| formula | case | theory | remark | result |
|---|---|---|---|---|
| methylated amorphous SiO2 with 2.8 Si-CH3/nm² and 1.4 OH/nm² (model of SiOCH) | trimethylamine adsorbed, simulation cell cross-section 1.45 nm² | transition-state theory on HSE06-D3(BJ)//r2SCAN+rVV10 | not checked against measurements; one patch of a glass that a learned potential made; the slab may have a lower form | Arrhenius E_des for intact molecular desorption at 250 °C 0.73 eV; log10 of the molecular desorption rate constant in s⁻¹ at 150 °C 7.4; log10 of the molecular desorption rate constant in s⁻¹ at 250 °C 9.1; log10 of the molecular desorption rate constant in s⁻¹ at 350 °C 10.2; log10 of the molecular desorption rate constant in s⁻¹ at 450 °C 11.0 |
| W (110), bare | imidazole adsorbed, simulation cell cross-section 1.13 nm² | transition-state theory on rev-vdW-DF2//r2SCAN+rVV10 | this method missed its lab check on desorption | Arrhenius E_des for intact molecular desorption at 250 °C 2.48 eV; log10 of the molecular desorption rate constant in s⁻¹ at 150 °C -10.5; log10 of the molecular desorption rate constant in s⁻¹ at 250 °C -4.8; log10 of the molecular desorption rate constant in s⁻¹ at 350 °C -1.0; log10 of the molecular desorption rate constant in s⁻¹ at 450 °C 1.7 |
| a-Si3N4 surface bearing 4.3 NH2 groups and 4.3 NH groups per nm² | RuO4 adsorbed on a full inhibitor layer of trichloro(propyl)silane (bound by Si(nPr)Cl3 + H* → SiC3H7Cl2* + HCl; 2.6 per nm²), simulation cell cross-section 1.16 nm² | transition-state theory on r2SCAN+rVV10 | not checked against measurements; one patch of a glass that a learned potential made; the slab has a lower form; with estimated vibrations | Arrhenius E_des for intact molecular desorption at 250 °C 0.34 eV; log10 of the prefactor of molecular desorption in s⁻¹ at 250 °C 15.4; log10 of the molecular desorption rate constant in s⁻¹ at 150 °C 11.3; log10 of the molecular desorption rate constant in s⁻¹ at 250 °C 12.1; log10 of the molecular desorption rate constant in s⁻¹ at 350 °C 12.7 |